DFT results

pristine Co(0001), S atom (bonded to H and C, and to 2 Co of the surface) of intact adsorbed EtSH, coverage 1.19 per nm²
functional: r2SCAN ΔSCF on r2SCAN+rVV10 geometries
remark: its lab check passed, but had no case like this; at best metastable, as a reacted form is lower
core-level S 2p3/2 binding energy (from the Fermi level, calibrated to one measured line): 163.87 eV

amorphous SiO2 with 4.1 OH groups/nm², S atom (in C2H5S; bonded to C, and to Si of the surface) of the adsorbed product of the step OH* + EtSH → SEt* + H2O, coverage 0.69 per nm²
functional: PBEsol ΔSCF on r2SCAN+rVV10 geometries
remark: its lab check passed, but had no case like this; one small patch, and a learned potential made the glass; the surface is metastable, as it has a lower form; the product may have lower forms
core-level S 2p3/2 binding energy (from the vacuum level of the adsorbate-free surface, calibrated to one measured line): 168.39 eV

amorphous InGaZnO4 with 6.9 OH groups/nm², S atom (bonded to H and C, and to Ga of the surface; donating an H bond to O) of intact adsorbed EtSH, coverage 0.86 per nm²
functional: HSE06 ΔSCF on r2SCAN+rVV10 geometries
remark: its lab check passed, but had no case like this; one small patch, and a learned potential made the glass; the surface is metastable, as it has a lower form
core-level S 2p3/2 binding energy (from the vacuum level of the adsorbate-free surface, calibrated to one measured line): 168.57 eV

bare C54-TiSi2(001), S atom (in F3S; bonded to 3 F, and to Si of the surface) of reacted SF6 (split into F3S (on Si) and 3 × F (on Ti)), coverage 0.64 per nm²
functional: PBEsol ΔSCF on r2SCAN+rVV10 geometries
remark: its lab check passed, but had no case like this; the thin slab distorts; the surface is metastable, as it has a lower form; other products may be lower
core-level S 2p3/2 binding energy (from the Fermi level, calibrated to one measured line): 166.38 eV